Task: estimate the RPBE result for Hg₄MgSe₂Te₃ (I4̄m2, tetragonal).
Answer: computed band gap 0.00 eV

Q: What does LAK give for ordered InP₀.₂₅As₀.₇₅ (R3m, rhombohedral)?
A: The computed band gap is 0.44 eV.

Q: What does HSE06@PBE give for a nanosheet of HfSSe?
A: The computed band gap is 1.53 eV.

Experimentally, CaSe (Fm-3m) has a band gap of 3.85 eV (NaCl type, single crystal, 2 K, indirect, X conduction band to Gamma valence band).
Task: estimate the GW (G0W0@PBE) result for rock-salt CaSe.
Answer: computed band gap 3.81 eV

Measurements on Si0.5Ge0.5 (alloy, amorphous) find an optical gap of 1.45 eV (film, hydrogenated a-Si,Ge:H, about 50 at.% Ge, glow discharge, Tauc plot).
Task: estimate the DFT-LDA result for ordered Si₀.₅Ge₀.₅ (Amm2, orthorhombic) (+2.4% biaxial strain in the (100) plane) (remark: doubtful: so small a gap may close between the k-points).
Answer: computed band gap 0.05 eV

Task: estimate the PBE0 result for InGa2As3 (Pm) (Pm order with 44% unlike pairs).
Answer: computed band gap 1.52 eV

Q: What does PBE+rVV10L give for Ga₂NI (P6̄m2, hexagonal)?
A: The computed band gap is 0.00 eV.

Task: estimate the WC result for RhIr (Pmmm, orthorhombic).
Answer: computed band gap 0.00 eV

Q: What does r2SCAN meta-GGA give for B₂AsSb (P4̄m2, tetragonal) (+2% biaxial strain in the (001) plane, other dimensions held)?
A: The computed band gap is 0.86 eV.

Task: estimate the LAK result for SnHf₃O₈ (C222, orthorhombic) (on the lattice of Hf3TiO8).
Answer: computed band gap 5.15 eV

Q: What does HSE03 give for GaBNAs (P6̄m2, hexagonal) (on the lattice of GaBNP)?
A: The computed band gap is 0.29 eV.

In experiments on unstrained GaP (zincblende, F-43m), the band gap is 2.25 eV (300 K).
Q: What does PBEsol+D3 give for zinc-blende GaP (+1.2% biaxial strain in the (001) plane)?
A: The computed band gap is 1.38 eV.

Q: What does r2SCAN meta-GGA give for GeSi3O8 (P2/m)?
A: The computed band gap is 4.51 eV.

Task: estimate the DFT-LDA result for ordered WS₀.₅Se₁.₅ (P3m1, trigonal).
Answer: computed band gap 0.79 eV

Q: What does HSE06@PBE give for Ge8SSe7 (Pm) (-1.2% biaxial strain in the (001) plane)?
A: The computed band gap is 1.00 eV.

Task: estimate the MS2 result for a sheet of In3GaSe3S (-0.75% biaxial strain in its plane).
Answer: computed band gap 1.86 eV

Q: What does DFT (PBE) give for Nb₄Hf₃ (Fmm2, orthorhombic)?
A: The computed band gap is 0.00 eV.

Task: estimate the DFT (PBE) result for InAg3O2 (Cmme).
Answer: computed band gap 0.00 eV

Q: What does HSE06 hybrid DFT give for a sheet of GeSe?
A: The computed band gap is 1.54 eV.

Task: estimate the GW (G0W0@PBE) result for Ga₂AlIn₃P₆ (P31m, trigonal).
Answer: computed band gap 1.74 eV

Q: What does HSE06 hybrid DFT give for AgCsO (I4/mmm, tetragonal) (-1% biaxial strain in the (001) plane)?
A: The computed band gap is 2.78 eV.

Task: estimate the DFT (PBE) result for Pd₂Pt₂GeSi₃ (Pm, monoclinic) (+3% shear strain between [100] and [010]).
Answer: computed band gap 0.00 eV

Task: estimate the WC result for Be₃B₂O₆ (P4₂/mnm, tetragonal).
Answer: computed band gap 7.47 eV

Task: estimate the HSE06 hybrid DFT result for MoSTe (P3m1, trigonal) (remark: doubtful: the step to a band edge, which was taken from another method's bands, may not hold here).
Answer: computed band gap 0.00 eV